1. BaSr4Nb4O15 in P3m1: N12 (remark: doubtful: it includes the strain energy of another functional's geometry) mixing energy relative to Ba₅Nb₄O₁₅ and Sr₅Nb₄O₁₅ in the P3̄m1 structure -1.047 meV per atom